A surface Hf atom (bonded to 6 O, and to C of the adsorbate; 1.4 Å below the adsorbate-free surface's top heavy atom) beside intact adsorbed AlMe3 on non-crystalline HfO₂ carrying 6.7 OH per nm² of surface (coverage = 0.84/nm2) was studied in r2SCAN ΔSCF on r2SCAN+rVV10 geometries (remark: its lab check passed, but had no case like this; one small patch, and a learned potential made the glass; a bond of the surface opens; less sure for a transition metal in a compound), where its ΔBE(Hf 4f7/2) vs. the substrate peak equals 0.87 eV, its initial-state contribution to the substrate-referenced hafnium 4f7/2 binding-energy shift equals 0.67 eV and its final-state contribution to the Hf 4f7/2 core-level shift relative to the substrate peak equals 0.20 eV. Within r2SCAN ΔSCF on r2SCAN+rVV10 geometries, a Hf atom (in C9H23HfN2O; bonded to O and 2 N, and to 2 O of the surface) of the adsorbed product of the step O-Hf(NEtMe)3* + iPrOH → O-Hf(NEtMe)2(OiPr)* + HNEtMe (earlier: Hf(NEtMe)4 binds at O-H and loses NEtMe as HNEtMe) on (101)-oriented α-cristobalite SiO₂ with a single-silanol surface concentration of 4.9 × 10¹⁴ cm⁻² (coverage = 0.61/nm2) (remark: not checked against measurements; the product may have lower forms; less sure for a transition metal in a compound) is found to have a Hf 4f7/2 binding energy shift relative to Hf bonded to 4 N in gas-phase Hf(NEtMe)4 of 0.97 eV, an initial-state part of the Hf 4f7/2 shift (relative to Hf bonded to 4 N in gaseous Hf(NEtMe)4) of 1.27 eV and a final-state (screening) part of the Hf 4f7/2 shift (relative to Hf bonded to 4 N in gaseous Hf(NEtMe)4) of -0.30 eV.